Calculated properties

| formula | system | functional | remark | O K-edge absorption cross section at the 1st of 3 peaks [Mb] | X-ray absorption cross-section σ at the 2nd of 3 O K-edge peaks [Mb] | σ_abs at the 3rd of 3 O K-edge peaks [Mb] |
|---|---|---|---|---|---|---|
| non-crystalline InGaZnO4 formed by cooling at 3 kelvin per picosecond | O atom (neighbours Ga at 1.85 Å (which has 5 O), Zn at 1.92 Å (4 O), In at 2.22 Å (6 O)), defect-free, quenched sample 5, 1 eV broadening, energy scale calibrated to ZnO's measured peak | LAK with a full core hole on r²SCAN geometries | not checked against measurements; a learned potential made the glass | 1.42 | 0.72 | 0.42 |
| amorphous In-Ga oxide (In:Ga = 1:2) | O atom (neighbours Ga at 1.84 Å (which has 4 O), Ga at 1.88 Å (5 O), In at 2.23 Å (6 O)), defect-free, quenched sample 4, rearranged to a lower form, 1 eV broadening, energy scale calibrated to ZnO's measured peak | LAK with a full core hole on r²SCAN geometries | not checked against measurements; a learned potential made the glass | 0.93 | 0.97 | 1.05 |